Calculations on the (010) AgBi2S3Cl surface (space group P2_1/m, no. 11) (6.0 Å thick layer) with PET-OMat-S (machine-learned potential) yield a surface energy σ of 0.39 J m⁻².

With r2SCAN meta-GGA, we obtain for the (11-20) Ti3VC2Sb2 surface (space group P3m1, no. 156) (6.4 Å thick layer) a surface energy σ of 1.74 J m⁻².

With r²SCAN+rVV10, we obtain for the (010) Co2V2O7 surface (space group C2/m, no. 12) (8.5 Å thick layer) a surface energy σ of 0.80 J m⁻².

Calculations on the (100) Mg3Pt7 surface (space group C2/m, no. 12) (20.8 Å thick layer) with GGA-PBEsol yield a surface energy σ of 1.63 J m⁻².

Calculations on the (100) MnNi3 surface (space group I4/mmm, no. 139) (7.0 Å thick layer) with r2SCAN meta-GGA (remark: not the ground state; doubtful: it includes the strain energy of another functional's geometry) yield a surface energy σ of 2.16 J m⁻².

Calculations on the (100) surface of Pt2AuGa2 (space group P4/mbm) (3.7 Å film) with MS-B86bl (remark: doubtful: it includes the strain energy of another functional's geometry) yield a surface energy σ of 1.43 J m⁻².

With r2SCAN meta-GGA, we obtain for the (100) surface of InBiS2 (space group P21/m) (12.5 Å film) a surface energy σ of 0.26 J m⁻².

With DFT-LDA, we obtain for the (100) surface of Zn6S5Se (space group C2) (5.7 Å film) (remark: doubtful: it includes the strain energy of another functional's geometry) a surface energy σ of 0.66 J m⁻².

With HSE06 hybrid DFT, we obtain for the (10-11) AlB2-type ScB2 surface (12.8 Å thick layer) (remark: doubtful: it includes the strain energy of another functional's geometry) a surface energy σ of 2.53 J m⁻².

Calculations on the (010) Cd5SSeTe3 surface (space group Cm, no. 8) (8.9 Å thick layer) with r²SCAN+SOC (remark: doubtful: it includes the strain energy of another functional's geometry) yield a surface energy σ of 0.28 J m⁻².

Calculations on the (10-10) Rh7Co2 surface (space group P-31m, no. 162) (7.9 Å thick layer) with r2SCAN meta-GGA (remark: not the ground state) yield a surface energy σ of 2.34 J m⁻².

With HSE06 hybrid DFT, we obtain for the (11-20) epsilon′-FeH surface (5.2 Å thick layer) (remark: doubtful: it includes the strain energy of another functional's geometry) a surface energy σ of 1.17 J m⁻².

Calculations on the (100) SrMg2Zn2 surface (space group I4/mmm, no. 139) (13.3 Å thick layer) with HSE06 hybrid DFT (remark: doubtful: it includes the strain energy of another functional's geometry) yield a surface energy σ of 0.76 J m⁻².

With HSE06 hybrid DFT, we obtain for the (100) surface of Pd2Ni (space group C2/m) (9.8 Å film) (remark: doubtful: it includes the strain energy of another functional's geometry) a surface energy σ of 1.69 J m⁻².

With HSE06 hybrid DFT, we obtain for the (110) LaPdIn4 surface (space group Cmcm, no. 63) (4.4 Å thick layer) (remark: doubtful: it includes the strain energy of another functional's geometry) a surface energy σ of 0.90 J m⁻².

Calculations on the (100) surface of BaCaSb (space group P4/nmm) (12.3 Å film) with HSE12s (remark: doubtful: it includes the strain energy of another functional's geometry) yield a surface energy σ of 0.36 J m⁻².

Calculations on the (11-20) PdNiCu2 surface (space group R-3m, no. 166) (5.2 Å thick layer) with HSEsol (remark: doubtful: it includes the strain energy of another functional's geometry) yield a surface energy σ of 1.73 J m⁻².

Calculations on the (010) surface of ScBi2AlO6 (space group P21/c) (11.2 Å film) with MACE-MPA-0 (machine-learned potential) yield a surface energy σ of 0.70 J m⁻².

With mBEEF, we obtain for the (110) ordered Cs0.2Rb0.8Br surface (space group I4/mmm, no. 139) (10.4 Å thick layer) (remark: doubtful: it includes the strain energy of another functional's geometry) a surface energy σ of 0.12 J m⁻².

With HSE06 hybrid DFT, we obtain for the (10-10) surface of Fe3Co2Pt (space group P-3m1) (3.5 Å film) (remark: doubtful: it includes the strain energy of another functional's geometry) a surface energy σ of 2.16 J m⁻².

Calculations on the (100) surface of WPt4Cu3 (space group I4/mmm) (3.9 Å film) with PET-OMat-S (machine-learned potential) yield a surface energy σ of 1.84 J m⁻².

With GGA-PBEsol, we obtain for the (10-10) KBiS2 surface (space group P-3m1, no. 164) (10.5 Å thick layer) a surface energy σ of 0.34 J m⁻².

Calculations on the (110) ordered Hf0.5Ti0.5Ge2 surface (space group C2/m, no. 12) (11.8 Å thick layer) with SOGGA (remark: doubtful: it includes the strain energy of another functional's geometry) yield a surface energy σ of 1.54 J m⁻².

Calculations on the (010) MgHg2SSe2 surface (space group Cmc2_1, no. 36) (10.9 Å thick layer) with PET-OMat-S (machine-learned potential) yield a surface energy σ of 0.22 J m⁻².

With TM, we obtain for the (001) surface of Hf2O (space group Pnnm) (7.9 Å film) (remark: doubtful: it includes the strain energy of another functional's geometry) a surface energy σ of 2.31 J m⁻².

With GGA-PBEsol, we obtain for the (100) W2NiP3 surface (space group C2/m, no. 12) (12.1 Å thick layer) a surface energy σ of 2.10 J m⁻².

With GGA-PBEsol, we obtain for the (0001) CrSi2-type TaGe2 surface (4.5 Å thick layer) a surface energy σ of 1.83 J m⁻².

Calculations on the (100) surface of Co2Pd2Ni5 (space group C2/m) (20.5 Å film) with EAM (force field) yield a surface energy σ of 2.13 J m⁻².

Calculations on the (110) Mg2ZnN2 surface (space group I4/mmm, no. 139) (11.1 Å thick layer) with HSE06 hybrid DFT yield a surface energy σ of 0.62 J m⁻².

Calculations on the (010) Rh6CuAl5 surface (space group Cmmm, no. 65) (6.3 Å thick layer) with r²SCAN+D3(BJ)-ATM yield a surface energy σ of 2.51 J m⁻².

With SevenNet-l3i5 (machine-learned potential), we obtain for the (11-20) YGaGe surface (space group P3m1, no. 156) (8.2 Å thick layer) a surface energy σ of 0.74 J m⁻².

Calculations on the (110) SrSbS2I surface (space group P2_1/m, no. 11) (4.2 Å thick layer) with PET-OMat-S (machine-learned potential) yield a surface energy σ of 0.11 J m⁻².